DFT results

- rhombohedral CaLa2SnO6 [R3, No. 146]: HSE computed band gap 5.54 eV
- tetragonal TaWIr6 [P4/mmm, No. 123]: HSE computed band gap 0.00 eV
- monoclinic Si5C3SnGe [Cm, No. 8]: HSE computed band gap 0.00 eV
- trigonal ordered Mg1.5Hg0.5MnS3 [P3m1, No. 156]: HSE (remark: not the ground state) computed band gap 2.05 eV
- delafossite LaCuO2 [R-3m, No. 166]: revM11 computed band gap 9.46 eV
- Hf3NbC2N2 [Cmmm]: HSE computed band gap 0.00 eV
- ZrW3B4 [Pmm2]: r²SCAN computed band gap 0.00 eV
- tetragonal AgIn3As2Se2 [P-4m2, No. 115]: HSE computed band gap 0.53 eV
- rhombohedral ordered In0.5Al0.5P0.25As0.75 [R3m, No. 160], +2.25% shear strain between [1-100] and [11-20]: HSE computed band gap 1.42 eV
- pyrochlore lutetium titanate, at 6 GPa: HSE computed band gap 4.34 eV
- trigonal ordered HgS0.5Te0.5 [P3m1, No. 156]: AM05 computed band gap 0.00 eV
- hexagonal molybdenum(VI) oxide (MoO3) [P63, No. 173], +2.4% biaxial strain in the (10-10) plane, other dimensions held: B1WC computed band gap 3.56 eV; vs experiment: unstrained MoO3 (α): band gap 3.0 eV (approximate, reported values vary from 2.7 to 3.2 eV)
- orthorhombic Cs3H2F [Immm, No. 71], +1.5% biaxial strain in the (001) plane, other dimensions held: DD-RSH-CAM+SOC computed band gap 5.50 eV
- tetragonal BeCd4S5 [I-4, No. 82], at 1 GPa: HISS+SOC computed band gap 3.10 eV
- monoclinic In4NP3 [Cm, No. 8]: HISS computed band gap 0.38 eV
- trigonal Mo3Se2Te4 [P3m1, No. 156]: rVV10 computed band gap 0.35 eV